DFT results

Formula  Symmetry  Functional  Result
BeB2O4  I-42d  HSE06 hybrid DFT  computed direct band gap 9.90 eV
CuHfS$_{3}$Tl  Cmcm, No. 63  r2SCAN meta-GGA  enthalpy of formation -1.17 eV atom⁻¹